| Compound | Space group | Theory | Average volume per atom [Å3/atom] |
|---|---|---|---|
| SnCo2Th | Fm-3m, No. 225 | DFT (r2SCAN) | 18.5 |